{"compound": "Au1 Ba2 Sn3", "space_group": "Fmmm, #69", "system": "point defect Pt_{Au}, 1 in 4", "method": "hybrid DFT (HSE06)", "electronic DOS in a window of about ±0.4 eV centered on the Fermi energy [states/eV per atom]": 0.316}
{"compound": "S5 Sn6", "space_group": "C2/m, #12", "method": "hybrid DFT (HSE06)", "electronic DOS in a window of about ±0.4 eV centered on the Fermi energy [states/eV per atom]": 0.219}
{"compound": "UMoN4", "space_group": "P4/mmm", "method": "PBEsol+SOC", "electronic DOS in a window of about ±0.4 eV centered on the Fermi energy [states/eV per atom]": 0.622}
{"compound": "Au5 In2 Pd1", "space_group": "Pbam, #55", "system": "point defect Ag_{In}, 1 in 8", "method": "DFT (r2SCAN)", "electronic DOS in a window of about ±0.4 eV centered on the Fermi energy [states/eV per atom]": 0.328}
{"compound": "Au1 Nb6 Rh1", "space_group": "Pm-3, #200", "method": "r2SCAN+SOC", "electronic DOS in a window of about ±0.4 eV centered on the Fermi energy [states/eV per atom]": 0.962}
{"compound": "Cu3 Zn1", "space_group": "C2/m, #12", "system": "neutral point defect Cu_{Zn}, 32-atom cell", "method": "DFT (PBEsol)", "electronic DOS in a window of about ±0.4 eV centered on the Fermi energy [states/eV per atom]": 0.274}
{"compound": "WMo2Al", "space_group": "Fm-3m", "method": "SCAN", "electronic DOS in a window of about ±0.4 eV centered on the Fermi energy [states/eV per atom]": 0.814}
{"compound": "La2 Rh4 Sb3 Zr1", "space_group": "P-4m2, #115", "system": "neutral point defect Sb_{i}, 30-atom cell", "method": "hybrid DFT (HSE06)", "electronic DOS in a window of about ±0.4 eV centered on the Fermi energy [states/eV per atom]": 0.471}
{"compound": "Ca2 Cu9 Y1", "space_group": "C2/m, #12", "system": "neutral point defect V_{Ca}, 36-atom cell", "method": "rev-vdW-DF2", "electronic DOS in a window of about ±0.4 eV centered on the Fermi energy [states/eV per atom]": 0.457}
{"compound": "S1 Se4 Sn2 Te7 W4", "space_group": "P1, #1", "method": "r2SCAN+rVV10", "electronic DOS in a window of about ±0.4 eV centered on the Fermi energy [states/eV per atom]": 0.342}
{"compound": "CaRu2P2", "space_group": "I4/mmm", "system": "Sr substituting for Ca, 1 in 5", "method": "HISS", "electronic DOS in a window of about ±0.4 eV centered on the Fermi energy [states/eV per atom]": 0.193}
{"compound": "Cs2Mo3As3", "space_group": "P-6m2", "system": "Pb substituting for As (site 2 of 2), 1 in 12", "method": "r2SCAN+rVV10+SOC", "electronic DOS in a window of about ±0.4 eV centered on the Fermi energy [states/eV per atom]": 0.492}
{"compound": "Ag6 Ba2 Sr1", "space_group": "P-31m, #162", "system": "neutral point defect H_{i}, 27-atom cell", "method": "optB88-vdW", "electronic DOS in a window of about ±0.4 eV centered on the Fermi energy [states/eV per atom]": 0.382}
{"compound": "theta-MnN", "space_group": "I4/mmm, #139", "system": "point defect Zn_{Mn}, 1 in 16", "method": "DFT (r2SCAN)", "electronic DOS in a window of about ±0.4 eV centered on the Fermi energy [states/eV per atom]": 0.285, "spin polarization ratio near the Fermi energy [%]": 1.92, "net magnetic moment of the simulation cell (spin only) [Bohr magnetons]": 4.292, "maximum spin magnetic moment on a single atom [Bohr magnetons]": 3.494}
{"compound": "Ru1 Y1 Zn2", "space_group": "I4/mmm, #139", "system": "neutral point defect Y_{Zn}, 32-atom cell", "method": "DFT (PBEsol)", "electronic DOS in a window of about ±0.4 eV centered on the Fermi energy [states/eV per atom]": 0.404}
{"compound": "Mg2Sc2Ni", "space_group": "Fmmm", "method": "mBEEF", "electronic DOS in a window of about ±0.4 eV centered on the Fermi energy [states/eV per atom]": 0.590}